[RPBE//rev-vdW-DF2] dissociation of adsorbed HCl into adsorbed Cl and H on the Si-terminated NbSi2(10-12) surface precovered with 13.7 O per nm², lateral cell area: 1.53 nm² (remark: the layer has a lower arrangement that the search missed; the surface itself rearranges; counts from the reactant's rearranged layer; the top may be too high, as its layer is in a higher form than the reactant's; may include a further rebuilding of the surface; a lower path, on which other bonds change too, may exist; any barrier to entering the layer is left out; no saddle, as the path falls straight to the products): energy of the highest point on the proposed path relative to the gas-phase reactant = 0.19 eV
[rev-vdW-DF2] RuO4* → RuO3* + O* step on CsCl-type RuSi(110) with Ru/Si termination and a CH3 precoverage of 7.2 nm⁻², lateral cell area: 0.97 nm² (remark: this method missed its lab check on clean surfaces' barriers; the surface itself rearranges; no saddle, and the path may rise further): energy of the highest point on the proposed path relative to the gas-phase reactant = -3.69 eV
[r2SCAN+rVV10//rev-vdW-DF2] reaction Co(Me-amd)2* → Co(Me-amd)* + Me-amd* on Co/Si-terminated CoSi(100) precovered with 6.4 Cl per nm², 1.56 nm² cell, Me-amd: N,N'-dimethylacetamidinate (remark: the same calculation in rev-vdW-DF2 missed its lab check on clean surfaces' barriers; the barrier may be far too high, as the path may not begin at the reactant's lowest pose; no saddle, and the path may rise further; the slab's lower magnetic state isn't used; may be bound too weakly, as this method favours another spin; DFT didn't follow the whole path): energy of the highest point on the proposed path relative to the gas-phase reactant = -2.34 eV
[rev-vdW-DF2] reaction Al(EtCp)(CH3)2* → Al(CH3)2* + (EtCp)* on Al-terminated NiAl(100) (remark: this method missed its lab check; no saddle, as the path falls straight to the products): energy of the highest point on the proposed path relative to the gas-phase reactant = -2.70 eV